Computed values

Na2 P1 Se4 Tl1 in I-42m; DFT-HSE06; calculated density: 4.299 g/cm³; average nearest-neighbor distance: 2.530 Å; cell parameter a: 7.441 Å; c-axis length: 8.332 Å; mean radius of the first coordination shell around the selenium site: 2.204 Å
Ag2Ge4O9 in Pca21; DFT-r2SCAN; cell volume per atom: 12.3 Å³ per atom
Ba1 Cl1 S1 in C2/m; DFT-r2SCAN; cell volume per atom: 29.7 Å³ per atom
Br1 F2 I3 Na2 in I4mm; PET-MAD-S 1.6 (machine-learned potential); elastic tensor component C11: 21.16 GPa; elastic tensor component C12: 22.18 GPa; elastic tensor component C13: 7.70 GPa; elastic tensor component C33: 39.48 GPa; elastic tensor component C44: 6.57 GPa